## [Cu(N2H4)(H2O)2]+ (solvent: water), T-shaped, singlet, ligand bound by 1 amine N; ligand, in any protonation state: hydrazine
B3LYP-D4/C-PCM with no outer waters results
bond distance between the copper centre and the ligand's amine N atom: 1.953 Å
shortest Cu–OH2 bond length: 1.944 Å
longest Cu–OH2 bond length: 2.518 Å